| compound | case | method | remark | Bader atomic charge q(Zr) in the electronic ground state [e] | Q_Bader of Zr (final state, incl. core-hole charge) [e] |
|---|---|---|---|---|---|
| hydroxylated monoclinic ZrO2(-111) surface (4.5 bridging OH/nm²) | surface Zr atom (bonded to 6 O, and to O of the adsorbate; 1.8 Å below the adsorbate-free surface's top heavy atom) beside the adsorbed product of the step O-Zr(C5H5)(NMe2)2* + O3 → O-Zr(C5H5)(NMe2)(NMeCH2-OOOH)* (earlier: ZrCp(NMe2)3 binds at O-H and loses NMe2 as HNMe2), adsorbed at a surface density of 0.75 × 10¹⁴ per cm² | r2SCAN on r2SCAN+rVV10 geometries | the product may have lower forms | 2.65 | 2.68 |